DFT results

Within RPBE, a (0001) slab of Cd2Al2C in No. 166 (slab: large) is found to have a DFT-RPBE adsorption energy E_ads of O of 0.95 eV.

A (0001) slab of MoRu7 in No. 187 was studied in RPBE, where its DFT-RPBE adsorption energy E_ads of O equals -0.81 eV, its DFT-RPBE adsorption energy E_ads of C equals 1.05 eV and its ΔE_C* − ΔE_O* (RPBE) equals 1.86 eV.

A (110) slab of tetragonal trinickel phosphide was studied in RPBE, where its DFT-RPBE adsorption energy E_ads of O equals 1.00 eV, its DFT-RPBE adsorption energy E_ads of C equals 2.94 eV and its ΔE_C* − ΔE_O* (RPBE) equals 1.94 eV.

A (0001) slab of Pd4Pt11Hg2Bi12Te2 in No. 166 was studied in RPBE, where its DFT-RPBE adsorption energy E_ads of O equals 2.34 eV, its ΔE_OOH* (RPBE) equals 4.10 eV and its DFT-RPBE adsorption energy of atomic oxygen minus that of OOH equals -1.75 eV.